Q: What does PBE give for the (11-20) surface of In2NSb in R3m (7.8 Å film) (remark: doubtful: it includes the strain energy of another functional's geometry)?
A: The γ_surf is 0.1 J m-2.